{"formula": "Cr2Se2BrCl", "sg": "Pmm2", "xc": "r2SCAN+rVV10", "V/N [Å³/atom]": 22.5}
{"formula": "NiNbTe5", "sg": "Cmcm", "xc": "r2SCAN+rVV10", "mass per unit volume [g/cm3]": 7.04, "energy above the convex hull of competing phases [meV per atom]": -17, "E_coh [eV per atom]": 3.83, "Fermi-level density of states [per eV per atom]": 0.27}